α-cristobalite SiO2(101) with 4.9 single silanols per nm², C atom (in C12H15HfO; bonded to H, 2 C and Hf; one of 8 alike) of the adsorbed product of the step O-Hf(MeCp)2(OMe)* + H2O → O-Hf(MeCp)2(OH)* + MeOH (earlier: Hf(MeCp)2Me(OMe) binds at O-H and loses Me as CH4), coverage 0.61 per nm² | r2SCAN ΔSCF on r2SCAN+rVV10 geometries (remark: its lab check passed, but had no case like this; the product may have lower forms) | C 1s binding energy (referenced to the vacuum level of the adsorbate-free surface, calibrated to one measured line): 290.22 eV